Task: estimate the HSE06 on r2SCAN geometries result for an O atom (bonded to 1 Ga and 3 Zn; 3.24 Å from the defect) at an O vacancy (charge 0; the missing O was bonded to 4 Zn; nearest metals Zn at 1.6 Å, Zn at 1.7 Å, Zn at 1.8 Å, Zn at 1.8 Å and Ga at 3.5 Å) in amorphous indium gallium zinc oxide with an atomic ratio of In:Ga:Zn = 1:1:4 (remark: such values missed their lab check; a learned potential made the glass).
Answer: ¹⁷O QCC (C_Q) 3.07 MHz

Task: estimate the ωB97M-V/C-PCM//B3LYP-D4 result for the aqueous cleavage of the Si-H bond of SiH(NH2)2-H (a cluster model of hydrogen-rich nitride or polysilazane) by HF (3 further explicit waters, etchant at 1 mol/L, associative path) (remark: this method missed its lab check).
Answer: Gibbs energy change ΔG for forming the prereaction complex from the separated reactants at 25 °C 13.1 kJ mol⁻¹, Gibbs free energy of the first transition state (Si-F bond formation) relative to the separated reactants at 25 °C 23.6 kJ mol⁻¹, free energy of intermediate 1 (adduct) at 25 °C with respect to the separated reactants -43.4 kJ mol⁻¹, ΔG‡ of TS2 measured from the separated reactants at 25 °C (Si–O formation with 2 H transfers) 25.9 kJ mol⁻¹, Gibbs free energy of the second intermediate (adduct) relative to the separated reactants at 25 °C -70.1 kJ mol⁻¹ and Gibbs free energy of TS3 relative to separated reactants (Si–H cleavage and H transfer, 25 °C) 18.1 kJ mol⁻¹